Compound  Space group  Functional  Density of states within about 0.2 eV of the Fermi level [states/eV per atom]
Ir-Al compound IrAl$_{3}$  P-6m2  PBEsol  0.400